Task: estimate the r²SCAN result for Zr2CuSb (P21/m).
Answer: absorption of a small sphere in water (400 to 700 nm) 13 μm²/μm³ and absorption of a small sphere in water (700 to 1350 nm) 7.1 μm²/μm³

Task: estimate the r²SCAN result for Li$_{3}$Ta$_{3}$TeO$_{12}$ (P1, triclinic).
Answer: field gradient Vzz (Te) 1.91 ×10²¹ V/m² and field gradient's asymmetry (Te) 0.68

Task: estimate the r²SCAN result for ThIn (Pbcm, orthorhombic).
Answer: states at Fermi level with spin-orbit coupling 0.81 per eV per atom

Task: estimate the r²SCAN result for Be$_{2}$(BO$_{3}$)Br (R$\bar{3}$c, rhombohedral).
Answer: nearest neighbours (B–O) 1.37 Å, nearest neighbours (Be–O) 1.60 Å and nearest neighbours (Be–Br) 2.31 Å

Task: estimate the r²SCAN+rVV10 result for SbN$_{2}$Te$_{2}$ (C2/m, monoclinic).
Answer: bulk modulus 14 GPa

Task: estimate the r²SCAN result for Ag$_{3}$PuBr$_{2}$F$_{6}$ (C2/m, monoclinic).
Answer: states at Fermi level with spin-orbit coupling 0.59 per eV per atom

Task: estimate the r²SCAN result for Li2CdSiO4 (Pmn21).
Answer: electrons per atom (filled shells, Cd 4d) 9.9, band centre from the valence band top (filled shells, Cd 4d) -6.21 eV, electrons per atom (filled shells, Si 3p) 0.9, band centre from the valence band top (filled shells, Si 3p) -3.47 eV, electrons per atom (filled shells, O 2p) 5.3 and band centre from the valence band top (filled shells, O 2p) -2.00 eV

Q: What does r²SCAN+U give for NaTlUBr$_{6}$ (P$\bar{3}$1c, trigonal)?
A: The volume is 37.7 Å³ per atom.

Q: What does r²SCAN+rVV10 give for Cs$_{8}$As$_{2}$Se (Immm, orthorhombic)?
A: The energy above hull is 3 meV/atom, the cohesive energy is 2.06 eV/atom and the density is 4.53 g/cm³.

Q: What does r²SCAN+rVV10 give for RbTlSnI$_{4}$ (I4mm, tetragonal)?
A: The theoretical least direct gap with spin-orbit coupling is 0.70 eV.

Q: What does r²SCAN+rVV10 give for TiNF (Pmmn, orthorhombic)?
A: The electrons per atom (filled shells, Ti 3d) is 2.0, the band centre from the valence band top (filled shells, Ti 3d) is -4.23 eV, the electrons per atom (filled shells, N 2p) is 4.1, the band centre from the valence band top (filled shells, N 2p) is -3.31 eV, the electrons per atom (filled shells, F 2p) is 5.6 and the band centre from the valence band top (filled shells, F 2p) is -5.58 eV.

Q: What does r²SCAN give for HoCuAl (P$\bar{6}$2m, hexagonal)?
A: The reflectance (450 nm) is 54 %, the reflectance (550 nm) is 54 %, the reflectance (633 nm) is 53 % and the reflectance (650 nm) is 54 %.

Task: estimate the r²SCAN result for Sc2CuGa9 (P4/mmm).
Answer: quadrupole coupling size (Cu) 2.36 MHz and highest NQR line (Cu) 1.18 MHz

Q: What does r²SCAN give for Mg2Pd2Al (C2/c)?
A: The nearest neighbours (Pd–Al) is 2.44 Å and the nearest neighbours (Mg–Pd) is 2.78 Å.

Task: estimate the r²SCAN result for Fe$_{3}$Pd$_{5}$ (Cmmm, orthorhombic).
Answer: elastic constant (C44) 81.0 GPa, elastic constant (C55) 91.7 GPa and elastic constant (C66) 90.5 GPa

Q: What does r²SCAN+rVV10 give for SrGeP (P4/nmm)?
A: The interband ε2 (0.5 eV) is 0.80, the interband ε2 (0.75 eV) is 0.27, the interband ε2 (1 eV) is 1.2, the interband ε2 (1.25 eV) is 1.5, the interband ε2 (1.5 eV) is 2.3 and the interband ε2 (2 eV) is 10.

Q: What does r²SCAN give for YSc$_{2}$Ga$_{4}$ (Immm, orthorhombic)?
A: The plasma frequency is 3.19 eV, the rms Fermi velocity is 3.62 ×10⁵ m/s, the resistivity times mean free path is 18.5 ×10⁻¹⁶ Ω m², the lowest plasma frequency is 2.41 eV, the highest plasma frequency is 3.69 eV and the resistivity times mean free path along best axis is 14.3 ×10⁻¹⁶ Ω m².

Q: What does r²SCAN+rVV10 give for La5PTe5 (C2/m)?
A: The resistivity times mean free path along worst axis is 40.4 ×10⁻¹⁶ Ω m².

Task: estimate the HSE result for Y$_{4}$CSe$_{2}$S (P2/m, monoclinic).
Answer: theoretical band gap 0.00 eV

Q: What does r²SCAN give for LiSrB$_{3}$S$_{6}$ (Cc, monoclinic)?
A: The shear modulus is 11.0 GPa, the Young's modulus is 28.9 GPa, the Poisson ratio is 0.31, the density is 2.28 g/cm³, the hydrostatic bulk modulus is 23.5 GPa and the universal anisotropy index is 1.7.

Task: estimate the r²SCAN result for MgIn4 (I4/m).
Answer: resistivity times mean free path along worst axis 9.82 ×10⁻¹⁶ Ω m²

Task: estimate the HSE result for SmBi$_{2}$O$_{4}$Cl (P4/mmm, tetragonal) (remark: 4f levels left out).
Answer: theoretical band gap 2.31 eV

Task: estimate the r²SCAN result for Sc$_{6}$NiSi$_{2}$ (P$\bar{6}$2m, hexagonal).
Answer: permittivity at 633 nm (ε1) 3.3 and permittivity at 633 nm (ε2) 11

Task: estimate the r²SCAN result for Zr$_{2}$NiZn (P4/mmm, tetragonal).
Answer: bulk modulus 121 GPa